Calculated properties

Formula	Symmetry	System	Theory	Remark	Result
adlayer of N(CH$_3$)$_3$ on the Al-terminated (110) surface of Al$_3$Ta	-	simulation cell of 1.4 nm² in the surface plane	rev-vdW-DF2	not checked against measurements	mean adsorption energy per adsorbate (negative if bound) (0.7 per nm²) -1.08 eV; mean adsorption energy per adsorbate (negative if bound) (1.4 per nm²) -1.04 eV; mean adsorption energy per adsorbate (negative if bound) (2.2 per nm²) -0.98 eV; mean adsorption energy per adsorbate (negative if bound) (2.9 per nm²) -0.82 eV
Hf interstitial in a-Ta$_2$N	-	initially placed in the largest voids and relaxed, averaged over sites	r²SCAN	a learned potential made the glass	Bader charge of Hf (at rest) 1.43 e; Bader volume of Hf (at rest) 13.5 Å³; magnetic moment of Hf (at rest) 0.0 μB; distance from Hf to its nearest atom (at rest) 2.18 Å
niobium carbide	Fm$\bar{3}$m	mode I cleavage on (110)	r²SCAN	this method missed its lab check; may depend on the slab's thickness; r2SCAN probably overstates the clean faces' magnetism; leaves out plastic flow and lattice trapping	Griffith mode-I fracture toughness (lowest over the crack front's directions) 1.57 MPa m^0.5; Griffith mode-I fracture toughness (highest over the crack front's directions) 1.64 MPa m^0.5
substrate-free film with 6 layers of cations cut parallel to (001) from a theta-phase Al$_2$O$_3$ crystal (C2/m)	-	hkl for a 11.8 × 2.9 × 5.6 Å cell, 2×1 in-plane cell, +1 NH$_3$ per face per 34 Å²	one-shot HSE06 on r²SCAN+rVV10 orbitals and geometries	not checked against measurements	surface energy (mean of both faces, relative to the crystal and free NH3 at 0 K) 1.17 J/m2; energy relative to the bulk α (corundum, R-3c) phase and free NH3 at 0 K 253.0 meV per cation; energy of the crystal that it was cut from relative to the bulk α (corundum, R-3c) phase 45.1 meV per cation; energy change from the bare film (per NH3 taken up, negative if favorable) -2.522 eV
gaseous PH⁻	-	doublet, anion of: phosphorus monohydride	ωB97X-D3(BJ)	-	zero-point energy 0.142 eV; harmonic wavenumber 2298 cm-1
low-density amorphous structure of InGaZnO$_4$ at 5.24 grams per cubic centimetre	-	Zn atom (bonded to 3 O; to 4 O without the defect; 1.57 Å from the defect) at an O vacancy (charge 0; the missing O was bonded to 1 Ga and 2 Zn; nearest metals Zn at 1.4 Å, Zn at 1.6 Å, Ga at 1.6 Å, Zn at 3.5 Å and Ga at 3.6 Å)	HSE06 on r²SCAN geometries	such values missed their lab check; a learned potential made the glass	quadrupole coupling C_Q of ⁶⁷Zn -11.5 MHz
WSi2	I4/mmm	Cu on Si's site, rich limits set by the pure elements or spontaneous vacancies, ignoring other compounds	r²SCAN	not checked against measurements; may not be converged with the cell's size	solution energy (W-rich, Cu from bulk Cu) 0.65 eV; solution energy (Si-rich, Cu from bulk Cu) 1.12 eV
Σ25 (534)[11-2] symmetric tilt grain boundary in CsCl-type IrAl	-	-	RPBE	not checked against measurements	grain boundary energy 1.370 J/m²
protonolysis reaction Al(CH$_3$)$_2$Cl(g) + HCl(g) → Al(CH$_3$)Cl$_2$(g) + CH$_4$(g)	-	-	transition-state theory with Eckart tunneling on PW6B95-D3(BJ)//ωB97X-D3(BJ)	the same calculation in ωB97M-V missed its lab check on rates	log10 of the rate constant in cm³ molecule⁻¹ s⁻¹ (100 °C, high-pressure limit) -14.1; log10 of the rate constant in cm³ molecule⁻¹ s⁻¹ (200 °C, high-pressure limit) -13.9; log10 of the rate constant in cm³ molecule⁻¹ s⁻¹ (300 °C, high-pressure limit) -13.7; log10 of the rate constant in cm³ molecule⁻¹ s⁻¹ (400 °C, high-pressure limit) -13.5
amorphous SiO$_2$ with 4.1 OH/nm²	-	full inhibitor layer of phenylphosphonic acid (bound by PhPO3H2 + OH* → PC6H6O3* + H2O), A = 1.45 nm², θ = 3.4 molecules nm⁻²	ωB97M-V//r²SCAN+rVV10	r2SCAN+rVV10 missed its lab check on layers' densities and losses; one patch of a glass that a learned potential made; the slab has a lower form	mean reaction energy per molecule -0.86 eV; reaction energy of putting back the most weakly held molecule -0.67 eV
monolayer SnTe in the SnS structure	-	ε$_{xx}$ = ε$_{yy}$ = -4%, geometry optimized from a polar structure	LDA	not checked against measurements; it has no polar well	lattice constant along the armchair axis 4.258 Å; lattice constant along the zigzag axis 4.259 Å; thickness between its outer atomic planes 3.29 Å; polar displacement of the metals along the armchair axis 0.000 Å; 2D stress along the armchair axis (positive if tensile) -3.99 N/m; 2D stress along the zigzag axis (positive if tensile) -3.99 N/m
SiO2 on Si(111)	-	Si dangling bond (backed by three Si, a centre of the Pb family) (charge -1; 0.3 Å into the Si from the interface; nearest its centre are Si at 0.0 Å, Si at 2.4 Å and Si at 2.4 Å) in a stack	PBEsol on HSE06 geometries	atoms' shifts narrowly missed their lab check; one small model of the interface	initial-state O 1s binding-energy shift caused by the defect (one atom 3.9 Å from the defect's centre) -0.36 eV; initial-state O 1s binding-energy shift caused by the defect (mean over 2 atoms 4.0 Å from the defect's centre) -0.36 eV; initial-state Si 2p binding-energy shift caused by the defect (mean over 3 atoms 4.1 Å from the defect's centre) -0.40 eV